{"compound": "HfZrTiSe4S2", "space_group": "Cm", "method": "rev-vdW-DF2", "remark": "doubtful: it includes the strain energy of another functional's geometry", "E_f [eV per atom]": -1.42}
{"compound": "BiSb3STe5", "space_group": "R3m", "method": "rVV10", "E_f [eV per atom]": -0.16}
{"compound": "Hf2Pt2AlSb", "space_group": "I-42d", "method": "LDA", "remark": "doubtful: it includes the strain energy of another functional's geometry", "E_f [eV per atom]": -0.99}
{"compound": "AgPSe", "space_group": "Pnma", "method": "r2SCAN", "E_f [eV per atom]": -0.08}
{"compound": "Hf2WPt", "space_group": "Fm-3m", "method": "WC", "E_f [eV per atom]": -0.50}
{"compound": "Ga3AlN3As", "space_group": "Pm", "method": "LDA", "E_f [eV per atom]": -0.61}
{"compound": "Mg2Cd", "space_group": "C2/c", "method": "PBEsol", "E_f [eV per atom]": -0.08}
{"compound": "CdHgSTe", "space_group": "Cm", "method": "r2SCAN", "E_f [eV per atom]": -0.41}
{"compound": "Ga2TaAsO8", "space_group": "Cmmm", "method": "r²SCAN+D3(BJ)", "E_f [eV per atom]": -2.13}
{"compound": "RbRhTe2", "space_group": "R-3m", "method": "RPA@r²SCAN", "E_f [eV per atom]": -0.70}
{"compound": "CdNbAu2", "space_group": "P4/mmm", "method": "HSE06", "E_f [eV per atom]": -0.16}
{"compound": "In2Ga4AsP3Bi2", "space_group": "C2", "method": "r2SCAN", "E_f [eV per atom]": -0.22}
{"compound": "SrPbTi2O6", "space_group": "Pmm2", "method": "r2SCAN", "E_f [eV per atom]": -3.04}
{"compound": "BaS3", "space_group": "Aea2", "method": "PET-OMat-S+D3(BJ) (machine-learned potential)", "E_f [eV per atom]": -1.22}
{"compound": "MgHfZnGa", "space_group": "Pmmm", "method": "RPA@r²SCAN", "E_f [eV per atom]": -0.27}
{"compound": "Ge3Si3C2", "space_group": "Pmm2", "method": "r²SCAN+SOC", "E_f [eV per atom]": 0.38}
{"compound": "LaZnSi", "space_group": "P6_3/mmc", "method": "LDA", "E_f [eV per atom]": -0.66}
{"compound": "CaMgS2", "space_group": "P4/mmm", "method": "HSE06", "remark": "doubtful: it includes the strain energy of another functional's geometry", "E_f [eV per atom]": -1.85}
{"compound": "YInS3", "space_group": "Cmc21", "method": "PET-OMat-S+D3(BJ) (machine-learned potential)", "E_f [eV per atom]": -1.42}
{"compound": "Mg2Si2PSbAs2", "space_group": "C2", "method": "HSE06", "E_f [eV per atom]": -0.34}
{"compound": "BaSrSi", "space_group": "F-43m", "method": "MS2", "E_f [eV per atom]": -0.33}
{"compound": "CaIrRuSn2", "space_group": "I-4m2", "method": "r2SCAN", "E_f [eV per atom]": -0.35}
{"compound": "LaCu2GeSi", "space_group": "I4mm", "method": "SevenNet-l3i5 (machine-learned potential)", "E_f [eV per atom]": -0.58}
{"compound": "TiWSi2C4", "space_group": "P3m1", "method": "RPA@r²SCAN", "E_f [eV per atom]": 0.05}
{"compound": "AgHgBiF6", "space_group": "P3", "method": "PBEsol", "E_f [eV per atom]": -1.76}
{"compound": "TiRuC", "space_group": "Pmn2_1", "method": "PET-OMAD-S (machine-learned potential)", "E_f [eV per atom]": -0.48}
{"compound": "BaP", "space_group": "P-6m2", "method": "HSE06", "remark": "doubtful: it includes the strain energy of another functional's geometry", "E_f [eV per atom]": -1.09}
{"compound": "ZrTiAu", "space_group": "Imma", "method": "LDA", "remark": "doubtful: it includes the strain energy of another functional's geometry", "E_f [eV per atom]": -0.36}
{"compound": "Ba2SrCa", "space_group": "Cmmm", "method": "rSCAN", "remark": "doubtful: it includes the strain energy of another functional's geometry", "E_f [eV per atom]": 0.03}
{"compound": "Cu4Sn2S2Te3Se", "space_group": "P1", "method": "PBEsol", "E_f [eV per atom]": -0.18}
{"compound": "Y2HfNiCu2Al3", "space_group": "Amm2", "method": "HSE06", "E_f [eV per atom]": -0.51}
{"compound": "Ru3Sb", "space_group": "P63/mmc", "method": "HSE06", "remark": "doubtful: it includes the strain energy of another functional's geometry", "E_f [eV per atom]": 0.17}